First-principles data

r²SCAN+rVV10 run on KMnScTe3 (Cmcm) finished: V_zz(K) = -0.143 ×10²¹ V/m², (V_xx − V_yy)/V_zz at the K site = 0.52, abs(C_Q) for K = 0.208 MHz, maximum potassium nuclear quadrupole resonance (NQR) frequency = 0.109 MHz, V_zz(Mn) = -1.84 ×10²¹ V/m², (V_xx − V_yy)/V_zz at the Mn site = 0.73
r2SCAN meta-GGA run on CaNiZn11 (C2/m, monoclinic) finished: DOS at the Fermi level = 0.36 per eV per atom
r2SCAN meta-GGA run on CaZn3O4 (Amm2, orthorhombic) finished: shortest Zn–O bond length = 1.91 Å, shortest Ca–O bond length = 2.20 Å
r2SCAN meta-GGA run on HfTiZn (I4mm, tetragonal) finished: formation energy per atom = -0.18 eV atom⁻¹
r2SCAN meta-GGA run on NiRh5Pt6 (Immm, orthorhombic) finished: volume per atom = 14.4 Å³/atom
r2SCAN meta-GGA run on Sr4InP (P4/mmm, tetragonal) finished: Re(ε) at 633 nm = 6.0, imaginary part of the dielectric function at 633 nm = 5.7
r²SCAN+rVV10 run on Tl2MgTe2 (Ibam) finished: electron effective mass along c = 0.29 m₀, electron effective mass along a = 0.29 m₀, electron effective mass m_e* along the b direction = 0.54 m₀
r2SCAN meta-GGA run on CoRh4Pt (P4/mmm) finished: imaginary part of the interband dielectric function at 3 eV = 16, imaginary part of the interband dielectric function at 5 eV = 4.5
r²SCAN+U run on NiScAlO4 (Imma, orthorhombic) finished: hole effective mass along a = 0.75 m₀, hole effective mass along the b axis = 4.6 m₀
HSE06 hybrid DFT run on Fe2TeO6 (P42/mnm) finished: magnitude of the largest Fe magnetic moment within atomic spheres = 4.06 μB; vs observed: ordered moment 4.2 μB (tetragonal, for Fe, neutron diffraction)
r2SCAN meta-GGA run on Ca2GeSi (Amm2, orthorhombic) finished: absorption cross section per particle volume (C_abs/V) for a small sphere immersed in water, 400 to 700 nm = 9.4 μm²/μm³, absorption cross section per particle volume (C_abs/V) for a small sphere immersed in water, 700 to 1350 nm = 6.7 μm²/μm³
HSE06 hybrid DFT run on SrIn2As2O7 (R32, rhombohedral) finished: calculated E_g^dir = 4.29 eV, calculated band-gap energy (incl. SOC) = 4.29 eV